According to DFT-r2SCAN, orthorhombic Tl₅Sn₃ (Cmcm) has a net moment of 0.00 μB per atom.
According to DFT-r2SCAN, monoclinic BaCuAu₂Te₃ (P2₁/m) has a net moment of 0.00 μB per atom.
At the DFT-r2SCAN level, trigonal YBe₂Si₂ (P3̄m1) shows a net moment of 0.00 μB per atom.
According to DFT-r2SCAN, orthorhombic WPO₄N (Pmc2₁) has a net moment of 0.00 μB per atom.
According to r²SCAN+rVV10, tetragonal CsHgScI₆ (I4̄) has a net moment of 0.00 μB per atom.
According to DFT-r2SCAN, rhombohedral Li₄PdHg₂Cd (R3̄m) has a net moment of 0.00 μB per atom.
At the r²SCAN+rVV10 level, distorted perovskite CaHfS₃ shows a net moment of 0.00 μB per atom.
At the rev-vdW-DF2 level, tetragonal LiBeAs (P4/nmm) shows a net moment of 0.00 μB per atom.
At the DFT-PBEsol level, hexagonal ordered NbAs₀.₅P₀.₅ (P6̄m2) shows a net moment of 0.00 μB per atom.
According to DFT-PBEsol, cubic Mg₃Ge (Fm3̄m) has a net moment of 0.00 μB per atom.
According to DFT-r2SCAN, cubic BiN (Fm3̄m) has a net moment of 0.00 μB per atom.
According to DFT-r2SCAN, LiCaBi2 (Fm-3m) has a net moment of 0.00 μB per atom.
At the r²SCAN+rVV10 level, trigonal Cs₃Ge₂Br₉ (P3m1) shows a net moment of 0.00 μB per atom.
According to DFT-PBEsol, Pd2InAl (Fm-3m) has a net moment of 0.00 μB per atom.
According to DFT-HSE06, K3Na(S2O3)2 (P-3m1) has a net moment of 0.00 μB per atom.
At the DFT-r2SCAN level, trigonal Ta₃TeSe₅ (P3m1) shows a net moment of 0.00 μB per atom.
According to r²SCAN+rVV10, rhombohedral TiTa₆W (R3̄m) has a net moment of 0.00 μB per atom.
At the DFT-r2SCAN level, fcc Cu shows a net moment of 0.00 μB per atom.
According to DFT-r2SCAN, Co2Sn3Te3 (R-3) has a net moment of 0.00 μB per atom.
According to r²SCAN+rVV10, cubic La₃InI₃ (Pm3̄m) has a net moment of 0.00 μB per atom.
According to DFT-HSE06, tetragonal BaMoO₄ has a net moment of 0.00 μB per atom.
At the r²SCAN+rVV10 level, trigonal CsRbPdC₂ (P3̄m1) shows a net moment of 0.00 μB per atom.
According to DFT-r2SCAN, tetragonal NaMgHg₂ (P4/mmm) has a net moment of 0.00 μB per atom.
According to DFT-r2SCAN, monoclinic Na₃TlF₆ (P2₁/c) has a net moment of 0.00 μB per atom.
According to DFT-r2SCAN, LiMg3Ge (P4/nmm) has a net moment of 0.00 μB per atom.
At the DFT-r2SCAN level, trigonal MnZn₂As₂ (P3̄m1) shows a net moment of 0.00 μB per atom.
At the r²SCAN+rVV10 level, Rb3TaO4 (Cmc21) shows a net moment of 0.00 μB per atom.
At the r²SCAN+rVV10 level, hexagonal Lu₂CBi (P6₃/mmc) shows a net moment of 0.00 μB per atom.
According to DFT-r2SCAN, cubic Li₂RhSi (F4̄3m) has a net moment of 0.00 μB per atom.
According to DFT-HSE06, tetragonal LiGaO₂ (I4̄2d) has a net moment of 0.00 μB per atom.
According to DFT-PBE, cubic LiMgPt (F4̄3m) has a net moment of 0.00 μB per atom.
At the r²SCAN+rVV10 level, triclinic TlRe₃Se₄Cl₂ (P1̄) shows a net moment of 0.00 μB per atom.